{"formula": "cubic ScN(100) on hexagonal SrTa4O11(10-12)", "xc": "r2SCAN+rVV10 with HSE06 band edges", "valence band offset Ev(ScN) − Ev(SrTa4O11) [eV]": 2.58, "conduction band offset Ec(ScN) − Ec(SrTa4O11) [eV]": -1.41}
{"formula": "orthorhombic CaNb2O4(100) on cubic GaAs(110)", "xc": "r2SCAN+rVV10 with HSE06 band edges", "valence band offset Ev(CaNb2O4) − Ev(GaAs) [eV]": 0.630, "conduction band offset Ec(CaNb2O4) − Ec(GaAs) [eV]": 1.42}
{"formula": "orthorhombic YAlO3(001) on pyrochlore La2Zr2O7(110)", "xc": "r2SCAN+rVV10 with HSE06 band edges", "valence band offset Ev(YAlO3) − Ev(La2Zr2O7) [eV]": -0.457, "conduction band offset Ec(YAlO3) − Ec(La2Zr2O7) [eV]": 1.35}
{"formula": "cubic LiI(100) on cubic Si(100)", "xc": "r2SCAN+rVV10 with HSE06 band edges", "valence band offset Ev(LiI) − Ev(Si) [eV]": -2.10, "conduction band offset Ec(LiI) − Ec(Si) [eV]": 1.75}
{"formula": "rhombohedral Ba3Nb2O8(01-12) on cubic BAs(110)", "xc": "r2SCAN+rVV10 with HSE06 band edges", "valence band offset Ev(Ba3Nb2O8) − Ev(BAs) [eV]": -2.94, "conduction band offset Ec(Ba3Nb2O8) − Ec(BAs) [eV]": 1.49}
{"formula": "F-43m InP(100) on Pnma Sb2S3(100)", "xc": "r2SCAN+rVV10 with HSE06 band edges", "valence band offset Ev(InP) − Ev(Sb2S3) [eV]": 0.498, "conduction band offset Ec(InP) − Ec(Sb2S3) [eV]": 0.0950}
{"formula": "orthorhombic Bi2TeO6(010) on cubic Ar(100)", "xc": "r2SCAN+rVV10 with HSE06 band edges", "valence band offset Ev(Bi2TeO6) − Ev(Ar) [eV]": 3.30, "conduction band offset Ec(Bi2TeO6) − Ec(Ar) [eV]": -4.15}
{"formula": "cubic AlAs(111)A on cubic InP(111)B, coincidence cell 3", "xc": "r2SCAN+rVV10 with HSE06 band edges", "valence band offset Ev(AlAs) − Ev(InP) [eV]": -0.200, "conduction band offset Ec(AlAs) − Ec(InP) [eV]": 0.398}